Task: estimate the transition-state theory on optB88-vdW//r²SCAN+rVV10 result for the reaction WCl5 → WCl4* + Cl* at a full inhibitor layer of (dimethylamino)trimethylsilane (bound by SiMe3(NMe2) → SiC5H14N* + ½ H2; 2.0 per nm²), less one molecule per cell, on clean W(110) surface (supercell area 1.48 nm², p_gas = 10 Pa) (remark: not checked against measurements; from a constrained structure, not a true saddle; other bonds change too; the product can fall back, so it assumes a further step that takes 1 s; with estimated vibrations).
Answer: log10 of the net rate per site in s⁻¹ at 250 °C, ignoring competing reactions 4.0, log10 of the net rate per site in s⁻¹ at 400 °C, ignoring competing reactions 3.4 and log10 of the net rate per site in s⁻¹ at 550 °C, ignoring competing reactions 2.9

Q: What does transition-state theory on r²SCAN+rVV10 give for the reaction [C5H14NSi]* + GaCl3 → Cl* + [C5H14NSi]GaCl2* at a full inhibitor layer of (dimethylamino)trimethylsilane (bound by SiMe3(NMe2) → SiC5H14N* + ½ H2; 2.0 per nm²) on clean Mo(110) surface (supercell area 1.54 nm², p_gas = 10 Pa) (remark: not checked against measurements; an upper limit; other bonds change too; with estimated vibrations)?
A: The log10 of the net rate per site in s⁻¹ at 150 °C, ignoring competing reactions is 4.3, the log10 of the net rate per site in s⁻¹ at 250 °C, ignoring competing reactions is 4.2 and the log10 of the net rate per site in s⁻¹ at 350 °C, ignoring competing reactions is 4.2.